Calculated properties

| Compound | Space group | System | Functional | Calculated Eg [eV] |
|---|---|---|---|---|
| tetragonal UBiTe | No. 129 | (100) face, film 8.7 angstroms in thickness | PBEsol+D4 | 0.00 |